We ran LAK on r2SCAN geometries on a Zn atom (bonded to 4 O; 3.93 Å from the defect) at interstitial H (charge -1; as H on metal; nearest metals In at 1.7 Å, Ga at 3.1 Å, Ga at 3.5 Å, Zn at 3.7 Å and Ga at 3.7 Å) in a-InGaZnO₄ at a low density of 5.24 g/cm³ (remark: such values missed their lab check; a learned potential made the glass; usually not the lowest form at this charge) and found that its ⁶⁷Zn NMR quadrupolar coupling parameter C_Q is 28.1 MHz.
We ran ωB97X-D3(BJ) on the complex of RuCl₃ with SiH₃Cl produced in the gas-phase abstraction reaction between RuCl₄ and SiH₃ (spin doublet) and found that its Ru-Cl bond length (bond that breaks during the reaction) is 3.71 Å, its Ru-Cl Mayer bond order (bond broken by the reaction) is 0.03, its r(Si–Cl) for the bond made in the reaction is 2.00 Å and its MBO(Si–Cl) for the bond formed during the reaction is 1.30.
When Sc on Si's site in alpha-quartz SiO2 in P3221 (net spin 2 μB at charge +1 and 1 μB at charge 0, in a metastable form at charge +1) is calculated with HISS (remark: the same atoms are lower as another defect; this method missed its lab check), the transition level ε(+1/0) measured from the VBM is 0.95 eV and the transition level ε(+1/0) measured down from the CBM is 8.03 eV.
We ran ωB97M-V//ωB97X-D3(BJ) on gas-phase fragmentation of the CCl₂Br₂⁻ anion to Cl⁻ and neutral CClBr₂ (remark: not checked against measurements) and found that its ΔE of dissociation at 0 K is 0.78 eV.
When Rh(CH2CHCH2)3 adsorbed on Rh(111) precovered with 1.9 CH2CHCH2 per nm² (1.57 nm² cell) is calculated with optB88-vdW//rev-vdW-DF2 (remark: the same calculation in rev-vdW-DF2 missed its lab check on clean surfaces), the E_ads (negative if bound) is -1.21 eV.
We ran ωB97X-D3(BJ) on gaseous GaMe2(OAc) (name: (acetato)dimethylgallium) and found that its Ga–C distance (center to ligand) is 1.954 Å, its Ga–O distance (center to ligand) is 2.037 Å, its ∠C–Ga–C is 133 deg, its C–Ga–O valence angle is 110 deg and its ∠O–Ga–O is 65 deg.
We ran ωB97X-D3(BJ) on gaseous MoCl5(OH)⁻ (doublet, anion of: pentachloro(hydroxo)molybdenum) and found that its maximum Hirshfeld net spin (α − β) at any one chlorine centre is 0.06 and its integrated spin density on the OH ligand (Hirshfeld partitioning) is -0.02.
When dmbd adsorbed on Ru(0001) (dmbd: 2,3-dimethylbutadiene) is calculated with rev-vdW-DF2 (remark: this method missed its lab check), the E_ads (negative if bound) is -2.54 eV and the formation energy w.r.t. CH₄(g) + H₂(g) is 3.26 eV.